Simulation summary

Compound  Space group  System  Theory  Remark  Lowest plasmon energy ħω_p (highest-conductivity or averaged polarization) [eV]
V3RhN  Pm-3m  -  r²SCAN, for the best-conducting or the mean polarisation  above a zero of ε1 at 0.88 eV that is too damped to count  13.11
tetragonal Na$_2$W$_2$O$_5$N  P4/mmm, #123  -  r²SCAN, for the best-conducting or the mean polarisation  -  1.79
trigonal MoBe$_2$C$_2$  P$\bar{3}$m1, #164  -  r²SCAN, for the best-conducting or the mean polarisation  above a zero of ε1 at 0.52 eV that is too damped to count  23.60
orthorhombic CuSe$_2$  Pnnm, #58  -  r²SCAN, for the best-conducting or the mean polarisation  above a zero of ε1 at 1.43 eV that is too damped to count  19.43
rhombohedral SrTi$_3$N$_4$  R$\bar{3}$m, #166  -  r²SCAN, for the best-conducting or the mean polarisation  -  1.82
rhombohedral Zr$_3$C$_2$Cl$_2$  R$\bar{3}$m, #166  -  r²SCAN, for the best-conducting or the mean polarisation  above a zero of ε1 at 1.77 eV that is too damped to count  11.38
Ho8Bi3O8Te  P4/mmm  -  r²SCAN, for the best-conducting or the mean polarisation  -  2.07
TlNi8F24  Pm-3  wavelength: 555, thickness: 200  r²SCAN, for the best-conducting or the mean polarisation  -  1.47
monoclinic MgHf$_3$S$_6$  C2/m, #12  wavelength: 633, thickness: 10  r²SCAN+rVV10, for the best-conducting or the mean polarisation  -  1.68
orthorhombic YMnC$_2$  Cmcm, #63  -  r²SCAN, for the best-conducting or the mean polarisation  above a zero of ε1 at 0.44 eV that is too damped to count  13.99
cubic Li$_2$AuSn  F$\bar{4}$3m, #216  wavelength: 633, thickness: 10  PBEsol, for the best-conducting or the mean polarisation  -  2.12
rhombohedral La$_2$Cd$_{17}$  R$\bar{3}$m, #166  -  r²SCAN, for the best-conducting or the mean polarisation  -  8.68
orthorhombic ScHf$_3$N  Pmn2$_1$, #31  -  r²SCAN, for the best-conducting or the mean polarisation  above a zero of ε1 at 0.28 eV that is too damped to count  15.92
tetragonal Ba$_2$V$_2$O$_5$  P4/mmm, #123  -  r²SCAN, for the best-conducting or the mean polarisation  above a zero of ε1 at 0.75 eV that is too damped to count  1.95
1T-TiSe2  P-3m1  -  r²SCAN+D4, for the best-conducting or the mean polarisation  above a zero of ε1 at 0.35 eV that is too damped to count  6.97
rhombohedral Rb$_{10}$Ag$_3$O$_4$  R$\bar{3}$m, #166  -  r²SCAN+rVV10, for the best-conducting or the mean polarisation  -  2.10